Q: What does r2SCAN give for the neutral Ne_i defect in BaNi3Zn2 [P6/mmm] (36-site supercell, all Δμ = 0 relative to the elemental phases)?
A: The E_f is 2.15 eV.

Q: What does r2SCAN give for the neutral V_S defect in a sheet of AlSCl (36-site supercell, all Δμ = 0 relative to the elemental phases)?
A: The E_f is 4.50 eV.

Task: estimate the r2SCAN result for the neutral V_Se defect (site 3 of 3) in Zn7SSe6 [Imm2] (28-site supercell, all Δμ = 0 relative to the elemental phases).
Answer: E_f 3.92 eV

Q: What does r2SCAN give for the neutral Ga_Al defect (site 2 of 4) in Ga3Al5As8 [Pmm2] (64-site supercell, all Δμ = 0 relative to the elemental phases)?
A: The E_f is 0.37 eV.